Simulation summary

1. TaW3Ag (space group Cm), (010) surface, 4.6 Å film: DFT-PBEsol WF 4.65 eV
2. LiCuClBr (space group P3m1), (112̄0) face, 3.9 Å film: DFT (r2SCAN) specific surface energy 0.15 J m-2
3. LiNiO₆I (space group P312): PET-MAD-S 1.6 (machine-learned potential) bulk elastic modulus 74 GPa
4. CoNiCu (space group C2/m): DFT-PBEsol volume 10.7 Å3/atom
5. A15 Nb₃Bi: DFT-PBEsol volume 18.7 Å3/atom
6. WMoS₂Se₂ (space group Pm): r²SCAN+D3(BJ) volume 19.1 Å3/atom
7. zinc blende magnesia: hybrid DFT (HSE06) theoretical largest gap near EF 5.289 eV, theoretical E_gap (HOMO-LUMO) 5.289 eV [experiment: MgO (magnesia, Fm-3m): band gap 7.8 eV]
8. TaNbW₂O₈ (space group Cmm2), (0 1 0) face, 10.5 Å film: DFT-PBEsol average nearest-neighbour interatomic distance 1.957 Å, distance between the top and bottom atomic planes of the slab 9.749 Å, minimum nearest-neighbour distance 1.869 Å